First-principles data

Q: What does DFT (r2SCAN) give for the (110) surface of AgCu2 (space group I4/mmm) (3.8 Å film)?
A: The nearest-neighbor distance averaged over all atoms is 2.457 Å, the film thickness (nucleus to nucleus) is 2.119 Å and the smallest interatomic separation is 2.352 Å.

Q: What does DFT (PBEsol) give for a (001) film of PdRh₄ (about 14 Å thick ({110} on the underlying cubic axes), with Pt for the outermost Rh)?
A: The nearest-neighbor distance averaged over all atoms is 2.634 Å, the z_max − z_min of the atomic positions is 12.00 Å and the minimum distance d_min from a substitution site to any atom in the rest of the slab is 2.627 Å.

Task: estimate the hybrid DFT (HSE06) result for the PbSnTe₂(11-20) surface (space group R3m) (8.8 Å film).
Answer: nearest-neighbor distance averaged over all atoms 2.963 Å, film thickness (nucleus to nucleus) 6.604 Å and smallest interatomic separation 2.878 Å

Task: estimate the DFT (r2SCAN) result for the Al₃Ga₂IrSc₃(10-10) surface (space group P-62m) (5.7 Å film).
Answer: nearest-neighbor distance averaged over all atoms 2.614 Å, film thickness (nucleus to nucleus) 4.516 Å and smallest interatomic separation 2.563 Å